{"compound": "solid-state SbI₃", "system": "molecular solid, space group: R3̄, formula units per primitive cell: 2", "method": "rev-vdW-DF2", "remark": "this method missed its lab check on differences between like compounds; the crystal's bond lengths may be wrong, to judge by measurements", "zero-point energy contribution to the sublimation enthalpy [kJ mol⁻¹]": -1.0}
{"compound": "am-In₂O₃", "system": "O atom (bonded to 3 In; 3.90 Å from the defect) at interstitial H (charge -1; as H on metal; nearest metals In at 1.7 Å, In at 2.0 Å, In at 3.0 Å, In at 3.1 Å and In at 3.1 Å)", "method": "HSE06 on r2SCAN geometries", "remark": "such values missed their lab check; a learned potential made the glass; usually not the lowest form at this charge; includes a lasting rearrangement of the glass", "¹⁷O quadrupole coupling C_Q (eQV_zz/h) [MHz]": 5.28}
{"compound": "SiH2N(C(CH3)(NCH(CH3)2))(CH(CH3)2) adsorbed on Si-terminated CoSi2(111)", "method": "optB88-vdW//rev-vdW-DF2", "remark": "the same calculation in rev-vdW-DF2 missed its lab check", "E_f (vs. CH₄(g), NH₃(g), SiH₄(g), H₂(g)) [eV]": 4.27}
{"compound": "solid-state W(C₆H₆)(CO)₃", "system": "molecular solid, space group: P21/m, formula units per primitive cell: 2", "method": "r2SCAN-D4//rev-vdW-DF2", "remark": "the same calculation in rev-vdW-DF2 missed its lab check on differences between like compounds; melting and decomposition are ignored; this method overstates metal-organics' vapor pressures, on average over tenfold; a very soft mode may overstate the entropy and pressure", "log₁₀(P_sat/Pa) at 25 °C": -2.8, "log₁₀(P_sat/Pa) at 100 °C": 0.8, "log₁₀(P_sat/Pa) at 150 °C": 2.5, "log₁₀(P_sat/Pa) at 200 °C": 3.8, "sublimation point at 1 Torr [K]": 410}
{"compound": "uncovered β-Si₃N₄(0001)", "system": "reaction HfCl3* → HfCl2* + Cl* (further dissociation; following HfCl4 → HfCl3* + Cl*; the grafted Hf is bonded to three N of the surface), surface supercell of 1.50 nm²", "method": "r2SCAN+rVV10", "remark": "not checked against measurements", "reaction energy (negative = exothermic) [eV]": 0.54}
{"compound": "amorphous Ga-Zn oxide (Ga:Zn = 1:5)", "system": "Zn atom (bonded to 4 O at 1.90 to 2.04 Å), defect-free, quenched sample 2", "method": "r²SCAN", "remark": "such values missed their lab check; a learned potential made the glass", "⁶⁷Zn NQCC (C_Q) [MHz]": -13.8, "EFG tensor asymmetry": 0.62}
{"compound": "bare Ru(0001) surface", "system": "surface Ru atom (bonded to H and 9 Ru; level with the adsorbate-free surface's top heavy atom; one of 6 alike) beside the adsorbed product of the step SiH3* → SiH2* + H* (earlier: SiH4 dissociates at its bond to H), 0.99 nm⁻² coverage", "method": "r2SCAN ΔSCF on r2SCAN+rVV10 geometries", "remark": "its lab check passed, but had no case like this; the product may have lower forms", "Ru 3d5/2 binding energy (referenced to the Fermi level, calibrated to one measured line) [eV]": 279.70, "binding energy offset of the ruthenium 3d5/2 photoemission peak from the substrate's own peak [eV]": -0.30, "initial-state contribution to the Ru 3d5/2 core-level shift relative to the substrate peak [eV]": -0.23, "ΔBE_final(Ru 3d5/2) vs. substrate peak [eV]": -0.07}
{"compound": "Mg and Ti co-doped wurtzite AlN (16.7% and 16.7% of cation sites, respectively)", "system": "single-domain, fully relaxed Al₃₂Mg₈Ti₈N₄₈ supercell, one special quasi-random structure", "method": "PBEsol", "remark": "the same calculation in r2SCAN+rVV10 missed its lab check", "piezoelectric charge constant d33 [pm/V]": 13.5, "piezoelectric charge constant d31 [pm/V]": -5.0, "piezoelectric charge constant d15 [pm/V]": -2.7, "thin-film piezoelectric coefficient d33,f along c, substrate-clamped [pm/V]": 8.43}
{"compound": "[Ni(C₁₀H₁₂N₂O₈)(H₂O)]²⁻ dianion in the aqueous phase", "system": "octahedral, triplet, ligand bound by 2 amine N and 3 carboxyl O; ligand, in any protonation state: ethylenediaminetetraacetate", "method": "ωB97M-V/SMD//B3LYP-D4 with no outer waters", "remark": "a species may have a lower form", "minimum WBI of the Ni–O bonds to the ligand's carboxyl donor atoms": 0.17, "greatest Wiberg BO of any Ni–O(carboxy) bond": 0.18, "lowest Wiberg bond order from Ni to the ligand's amine N": 0.17, "highest Wiberg bond order from Ni to the ligand's amine N": 0.19, "Wiberg bond order between Ni and coordinated water": 0.17}
{"compound": "SiO₂ on the polar planes of GaN", "system": "Ga atom (bonded to 3 N at 1.87 to 1.89 Å; 2.3 Å from the defect's centre; 1.0 Å into the GaN from the interface at the Ga face (0001) of GaN) at an O vacancy (charge +2; 1.2 Å into the amorphous SiO2 from the interface at the Ga face (0001) of GaN) in a stack", "method": "HSE06 ΔSCF", "remark": "atoms' shifts narrowly missed their lab check; one small model of the interface; atoms move off their sites", "Ga 2p core-level shift (CLS) referenced to the same atom in the defect-free cell [eV]": 1.73}
{"compound": "hafnon (HfSiO₄)", "system": "Al(Si), charge +1, spin 1, about C2 symmetry, nucleus: O with 1 Si at 1.63 Å and 2 Hf at 2.11 to 2.32 Å, 2.79 Å from the atom with the most spin, mean of 2 alike", "method": "HSE06", "remark": "a lower, rearranged state exists", "smallest-magnitude principal value of the ¹⁷O hyperfine tensor [MHz]": 0.47, "¹⁷O HFC principal value Aii (second largest in magnitude) [MHz]": 0.61, "¹⁷O HFC principal value Aii (greatest in magnitude) [MHz]": -8.83, "core spin-polarisation contribution to A_iso(¹⁷O) [MHz]": 2.49}
{"compound": "amorphous In-Ga-Zn oxide (In:Ga:Zn = 3:1:1)", "system": "O atom (bonded to 3 In and 1 Zn; 3.45 Å from the defect) at an O vacancy holding one H (charge +1; as H on metal; the missing O was bonded to 2 In and 2 Zn; nearest metals Zn at 2.0 Å, In at 2.1 Å, In at 2.4 Å, Zn at 2.6 Å and Zn at 3.1 Å)", "method": "LAK on r2SCAN geometries", "remark": "such values missed their lab check; a learned potential made the glass", "¹⁷O quadrupole coupling C_Q (eQV_zz/h) [MHz]": 1.61}
{"compound": "Mo(110) slab with a p(2×1) array of O adatoms in threefold-coordinated hollows (½ monolayer)", "system": "N atom (bonded to O and N, and to 2 Mo of the surface) of intact adsorbed N2O, 0.89 nm⁻² coverage", "method": "RPBE ΔSCF on r2SCAN+rVV10 geometries", "remark": "at best metastable, as a reacted form is lower", "N 1s binding energy (referenced to the Fermi level, calibrated to one measured line) [eV]": 400.49}
{"compound": "Si(111), with one H on each top Si atom", "system": "etch step (*Si)2Si(OH)2 + H2O(g) + NH3(g) → (*Si)Si(OH)3 + *SiH + NH3(g) (H2O breaking the Si-Si back bond, with NH3 as the proton's relay; once the site has reacted with 1 H2O), 1.15 nm² cell", "method": "HSE06-D3(BJ)//r2SCAN+rVV10 with a ωB97M-V cluster correction", "remark": "not checked against measurements", "E_ads of both molecules together before reaction (negative if bound) [eV]": -0.92, "overall reaction energy, separated reactants to separated products [eV]": -0.87, "ΔE from separated reactants to adsorbed products, prior to desorption [eV]": -1.39, "E_des of the gaseous product [eV]": 0.52}
{"compound": "Si-O bond breaking in silicon oxynitride (modeled by the cluster Si(NHSiH₃)(OSiH₃)(OH)-OSiH₃) by H2O with assistance from H₃PO₄ in aqueous solution", "system": "3 additional explicit water molecules, 1 M etchant, associative mechanism", "method": "LC-ωPBE-D3(BJ)/SMD//B3LYP-D4", "remark": "this method missed its lab check", "Gibbs energy ΔG at 25 °C of the third intermediate (an adduct) referenced to infinitely separated reactants [kJ mol⁻¹]": 74.4, "G_rel of the 4th TS (Si–O bond-breaking step, 25 °C, separated reactants as reference) [kJ mol⁻¹]": 77.2, "relative free energy of the product complex (PC) at 25 °C, with the sum of the isolated reactants set to zero [kJ mol⁻¹]": 36.8}
{"compound": "silanol-terminated SiO₂(101) in the α-cristobalite structure, αOH = 4.9 OH/nm² (single silanols only)", "system": "reaction O-SiMe2(NMe2)* + NH2 → O-SiMe(NMe2)(CH2)* + NH3 (hydrogen abstraction by a radical; following O-H* + SiMe2(NMe2)2 → O-SiMe2(NMe2)* + HNMe2; the grafted Si is bonded to one O of the surface), surface supercell of 1.63 nm²", "method": "HSE06-D3(BJ)//r2SCAN+rVV10", "remark": "not checked against measurements", "E_ads before reaction (negative = bound) [eV]": -0.22, "reaction energy ΔE, separated reactants → separated products [eV]": -0.28, "energy of the adsorbed products relative to the separated reactants, before desorption [eV]": -0.42, "product desorption energy [eV]": 0.13}
{"compound": "ZrO₂ in non-crystalline form", "system": "reaction Zr-O + H2 → Zr-H + H-O of one molecule with one Zr-O bond, one bond selected for low ETS, r = 2.07 Å, CN(attacked Zr) = 6 O, CN(leaving O) = 3 Zr, θ(Zr–O–Zr) = 126° and 129° relative to the bond", "method": "r2SCAN+rVV10", "remark": "this method missed its lab check on reaction energies; a learned potential made the glass; other bonds change too; the search is unsure in glasses with a metal; the attacked bond doesn't fully break", "change in Gibbs free energy on reaction at 1 bar per gaseous species and 25 °C [eV]": 1.08, "change in Gibbs free energy on reaction at 1 bar per gaseous species and 400 °C [eV]": 1.59, "change in Gibbs free energy on reaction at 1 bar per gaseous species and 900 °C [eV]": 2.27}
{"compound": "am-InGaZnO₄", "system": "O atom (bonded to 1 In, 2 Ga and 1 Zn; 3.14 Å from the defect) at an O vacancy holding one H (charge +1; as H on metal; the missing O was bonded to 1 In, 1 Ga and 2 Zn; nearest metals Ga at 2.0 Å, Zn at 2.2 Å, Zn at 2.4 Å, In at 3.0 Å and Ga at 3.1 Å)", "method": "r²SCAN", "remark": "not checked against measurements; a learned potential made the glass; without the cell's charged background, about 0.2 eV higher per unit of positive charge; with the core hole its sign may differ", "initial-state oxygen 1s core-electron binding energy minus its mean value in the film without defects [eV]": 0.65, "initial-state O 1s core-level binding energy shift relative to the same atom in the defect-free structure [eV]": 0.12}
{"compound": "gas-phase formation of MoCl₃I and SiH₂ClI from MoCl₄ and SiH₂I₂ via ligand exchange", "method": "PW6B95-D3(BJ)//ωB97X-D3(BJ)", "remark": "not checked against measurements", "ΔH‡ (298 K, triplet path, vs. separated reactants) [kJ mol⁻¹]": 49.8}
{"compound": "the (311) twin boundary in rutile TiO2", "method": "PBEsol", "remark": "from thin grains and few k-points, so it can be tenths of an eV off; the two grains' band edges are offset, which narrows the gap; may depend on the cell's size", "highest occupied level relative to the bulk valence band maximum [eV]": -0.13, "lowest empty level relative to the bottom of the bulk conduction band [eV]": 0.11}
{"compound": "YRu2Si2", "space_group": "I4/mmm", "system": "r2SCAN structure", "method": "r2SCAN + SOC + Boltzmann transport with a constant mean free path", "remark": "the same calculation in r2SCAN missed its lab check", "ordinary RH at 295 K (H ∥ a, low-field limit, negative if electron-like) [×10⁻¹⁰ m³/C]": 2.04, "low-field ordinary RH (295 K, H ∥ c) [×10⁻¹⁰ m³/C]": 1.10, "direction-averaged ordinary low-field Hall coefficient RH at 295 K (negative for electrons) [×10⁻¹⁰ m³/C]": 1.73}
{"compound": "gas-phase ion-pair formation e⁻ + HfCl3(NEt2) → HfCl2(NEt2)⁺ (rearranged) + Cl⁻ + e⁻", "method": "B2GP-PLYP-D3(BJ)//ωB97X-D3(BJ)", "remark": "not checked against measurements", "thermochemical threshold Eth(0 K) [eV]": 8.12}
{"compound": "amorphous In-Ga-Zn-O (In:Ga:Zn = 10:1:1)", "system": "O atom (bonded to 4 In; 3.59 Å from the defect) at an O vacancy (charge +2; the missing O was bonded to 3 In; nearest metals In at 2.3 Å, In at 2.3 Å, In at 2.5 Å, In at 3.1 Å and In at 3.2 Å)", "method": "r²SCAN", "remark": "such values missed their lab check; a learned potential made the glass; the sign means little, as η is near 1", "¹⁷O quadrupole coupling C_Q (eQV_zz/h) [MHz]": 1.31, "EFG tensor asymmetry": 0.90}
{"compound": "gaseous SiMe(NMe2)3⁺", "system": "doublet, cation of: tris(dimethylamino)(methyl)silane", "method": "ωB97X-D3(BJ)", "zero-point vibrational energy (ZPVE) [eV]": 7.819}
{"compound": "polar orthorhombic (Pca21) ZrO2 with Si on 6.25% of the cation sites, with the dopants filling adjacent cation planes in turn, normal to the polar phase's b axis", "system": "stress-free, Zr30Si2O64 cell", "method": "r²SCAN", "remark": "not checked against measurements", "isotropic aggregate bulk modulus, (KV + KR)/2 [GPa]": 183, "polycrystalline shear modulus in the Hill approximation [GPa]": 82}
{"compound": "CF₃CCHC(CF₂)O(ads) → CF₂CCHC(CF₂)O(ads) + F(ads) on Al-terminated θ-phase CuAl₂(001)", "method": "harmonic transition-state theory on rev-vdW-DF2", "remark": "this method missed its lab check on barriers; the barrier may be far too high, as the path may not begin at the reactant's lowest pose", "log10 of the forward rate constant in s⁻¹ at 200 °C": 5.9, "log10 of the forward rate constant in s⁻¹ at 300 °C": 7.1, "log10 of the forward rate constant in s⁻¹ at 400 °C": 7.9, "base-10 logarithm of the per-site reverse rate constant in s⁻¹ at 300 °C and unit coverages": -4.9}
{"compound": "Na and Sc co-doped wurtzite ZnO (4.17% and 4.17% of cation sites, respectively)", "system": "single-domain, fully relaxed Zn₄₄Na₂Sc₂O₄₈ supercell, one special quasi-random structure", "method": "PBEsol", "remark": "the same calculation in r2SCAN+rVV10 missed its lab check", "piezoelectric charge constant d33 [pm/V]": 14.5, "piezoelectric charge constant d31 [pm/V]": -6.9, "piezoelectric charge constant d15 [pm/V]": -13.2, "thin-film piezoelectric coefficient d33,f along c, substrate-clamped [pm/V]": 6.89}
{"compound": "monoclinic HfO₂", "system": "nearest-neighbor Nᵢ–Nᵢ pair, minimum-energy configuration at every charge state", "method": "HSE06", "remark": "not checked against measurements", "(+4/+2) CTL above the VBM [eV]": 1.03, "linear pressure coefficient of ε(+4/+2) − E_VBM [meV/GPa]": 8, "pressure coefficient of the (+4/+2) transition level relative to the conduction band, as depth below the CBM [meV/GPa]": -7}
{"compound": "Pt", "space_group": "Fm3̄m, #225", "system": "In on Pt's site at the intrinsic stacking fault on (111)", "method": "r²SCAN", "remark": "this method missed its lab check", "change in fault energy per 1% of sites, estimated for a dilute random solid solution [mJ/m²]": -7.3}
{"compound": "gas-phase reaction Mo(CO)5(PH3) → Mo(CO)5 + PH3", "method": "a collision-limit estimate on r2SCAN-D4//PBE0-D3(BJ)", "remark": "not checked against measurements", "upper-bound log10 k(p→∞) at 200 °C, with k in s⁻¹": 1.5, "upper-bound log10 k(p→∞) at 300 °C, with k in s⁻¹": 4.2, "upper-bound log10 k(p→∞) at 400 °C, with k in s⁻¹": 6.0}
{"compound": "conversion of Ta(NH₂)F₃* + H* to Ta(NH₂)F₂* + HF* on the N termination of ε-TaN(101̄1)", "method": "r2SCAN+rVV10//rev-vdW-DF2", "remark": "the same calculation in rev-vdW-DF2 missed its lab check; freeing the products takes more than this barrier; a reactant or product has no intact minimum", "barrier height from the separately adsorbed reactants [eV]": 2.99}
{"compound": "Mo₂N", "space_group": "I4₁/amd, #141", "system": "randomly placed Mo vacancies, 18% of Mo sites, equivalent to 12.0 per 100 total lattice sites", "method": "r2SCAN on PBEsol geometries", "remark": "the perfect host distorts too; even the perfect host changes shape in PBEsol, so it may not keep this structure", "approximate Mo share of the projected DOS at the Fermi level [%]": 93, "approximate N share of the projected DOS at the Fermi level [%]": 7}